[r2SCAN] zinc tungsten oxide (No. 13): static dielectric constant = 17.8 [experimental value: static permittivity 16.6]
[PBEsol] Li2MgCdBiSb (No. 25): shear modulus (Hill average) = 22.77 GPa, Young's modulus (Hill average) = 56.91 GPa, Poisson's ratio (Hill average) = 0.250, longitudinal speed of sound in a polycrystal = 3.576 km/s, transverse speed of sound in a polycrystal = 2.065 km/s
[r2SCAN] ScNi3B2 (No. 191): lattice constant a = 4.804 Å, lattice constant c = 3.092 Å, density = 6.521 g/cm³, mean distance to the nearest neighbour = 2.193 Å, mean distance from Ni to its 4 nearest neighbours = 2.077 Å
[r2SCAN] Ag3AuSe2 (R-3c): mean electron effective mass = 0.22 electron masses
[PBEsol] Rb2PdS2 (Immm): volume = 25.6 Å³ per atom
[SevenNet-0 (machine-learned potential)] HfCrSi2C4 (No. 156) (remark: without LO-TO splitting): highest zone-center phonon frequency = 811 cm⁻¹
[HSE06] CrGa2 (No. 191): lowest optical phonon at the zone centre (negative if imaginary) = 32.38 cm⁻¹
[PET-MAD-S 1.6 (machine-learned potential)] Fr2NbSeI5 (No. 107): lowest optical phonon at the zone centre (negative if imaginary) = -40.13 cm⁻¹
[HSE06] PdGa2 (No. 140): density of states within about 0.2 eV of the Fermi level = 0.324 states/eV per atom
[PET-OMat-S (machine-learned potential)] HgZn2Se3 (No. 9): shear modulus (Hill average) = 21.99 GPa, Young's modulus (Hill average) = 57.58 GPa, Poisson's ratio (Hill average) = 0.309, longitudinal speed of sound in a polycrystal = 3.613 km/s, transverse speed of sound in a polycrystal = 1.899 km/s, elastic Debye temperature = 214.0 K
[r2SCAN] La2CdCu (No. 123): density of states within about 0.2 eV of the Fermi level = 0.914 states/eV per atom, mean Fermi velocity = 3.634 10⁵ m/s, Drude plasma energy (mean over directions) = 4.046 eV, Drude plasma energy (in the basal plane) = 4.072 eV, Drude plasma energy (along c) = 3.992 eV, resistivity times mean free path, ρλ (mean over directions) = 14.71 10⁻¹⁶ Ω m²
[PBEsol] indium(II) oxide (No. 139), at a pressure of 8 GPa: calculated band gap = 1.14 eV
[GW (G0W0 from PBEsol)] ordered ScIn0.5Ga0.5O3 (No. 164), at a pressure of 6 GPa: calculated band gap = 3.81 eV
[B1WC] Pb3GeSn2S2Se4 (Amm2) (remark: doubtful: it includes the strain energy of another functional's geometry): energy of mixing from Pb2SnSSe2 and Ge2SnSSe2 in the I4mm structure = -1.593 meV/atom
[PET-MAD-S 1.6 (machine-learned potential)] BaSnZnSb2 (Cmc21): volume = 31.2 Å³ per atom
[HSE06] Cs4OBrI (No. 107): formation energy = -1.47 eV per atom